Computed values

- PtAu4Ag(110) in #36, 8.4 Å film: HSE06 work function 5.01 eV
- TiCuAl2 in #1, neutral vacant Cu site, 36-atom cell, from the pure elements: HSE06 (remark: doubtful: it includes the strain energy of another functional's geometry) formation energy E_f 1.34 eV